First-principles data

## C17H16N2S3 [#2]
r2SCAN+rVV10 results
average QTAIM atomic volume of C: 10.6 Å³
average QTAIM atomic volume of H: 6.6 Å³
average QTAIM atomic volume of N: 10.9 Å³
average QTAIM atomic volume of S: 27.2 Å³

## Pr3TaO7 [#63]
r²SCAN results
average QTAIM atomic volume of Pr: 17.2 Å³
average QTAIM atomic volume of Ta: 8.9 Å³
average QTAIM atomic volume of O: 14.4 Å³

## TlAgPuTe3 [#63]
r2SCAN+rVV10 results
average QTAIM atomic volume of Tl: 30.5 Å³
average QTAIM atomic volume of Ag: 21.6 Å³
average QTAIM atomic volume of Pu: 21.8 Å³
average QTAIM atomic volume of Te: 38.0 Å³

## Ca6Mg7 [#166]
r²SCAN results
average QTAIM atomic volume of Ca: 22.8 Å³
average QTAIM atomic volume of Mg: 38.0 Å³

## rutile TiO2 [P42/mnm]
r²SCAN results
average QTAIM atomic volume of Ti: 6.8 Å³
average QTAIM atomic volume of O: 12.2 Å³

## SrAl2As2O7 [#155]
r²SCAN results
average QTAIM atomic volume of Sr: 18.3 Å³
average QTAIM atomic volume of Al: 3.5 Å³
average QTAIM atomic volume of As: 18.9 Å³
average QTAIM atomic volume of O: 17.3 Å³

## Y4Pt3 [#148]
r²SCAN results
average QTAIM atomic volume of Y: 15.9 Å³
average QTAIM atomic volume of Pt: 33.4 Å³

## Ba4Sr4Ca3 [#12]
r²SCAN results
average QTAIM atomic volume of Ba: 51.6 Å³
average QTAIM atomic volume of Sr: 53.1 Å³
average QTAIM atomic volume of Ca: 66.5 Å³